Calculated properties

initially bare cubic TaN(100), then modified (added Cl: 7.8 per nm²), recoil ejection of Cl from the surface, T = 0 K, cell area A = 0.77 nm², outward recoil ⊥ surface, outermost Cl bound to 1 surface Ta | r2SCAN molecular dynamics (remark: not checked against measurements; may be off, as the trajectory didn't conserve energy well; the fragment may still share charge with the slab where its flight was stopped; r2SCAN probably overstates the slab's magnetism; from the kinematics of one elastic head-on hit from behind, so not a sputtering threshold) | minimum incident He ion energy to reach the recoil threshold: 11.2 eV | minimum incident Ne ion energy to reach the recoil threshold: 4.41 eV | minimum incident Ar ion energy to reach the recoil threshold: 4.09 eV | minimum incident Kr ion energy to reach the recoil threshold: 4.88 eV | minimum incident Xe ion energy to reach the recoil threshold: 6.09 eV | critical electron-beam energy for recoil ejection: 62.1 keV